SiP₂O₆F₂ in #147 | SevenNet-0+D3(BJ) (machine-learned potential) (remark: without LO-TO splitting) | highest zone-center phonon: 1103 cm-1
C16H12N2O8PtS4 in P-1, at 4 GPa | rVV10 (remark: doubtful: the cell isn't fully relaxed) | lowest optical phonon at the zone centre (negative if imaginary): 71.81 cm⁻¹
Al₃RuTa₂ in #194 | mBEEF | volume: 15.0 Å³/atom
C3H3BrN2O3 in P21/m, +1% biaxial strain in the (100) plane, other dimensions held | r2SCAN+rVV10 | calculated band gap: 3.44 eV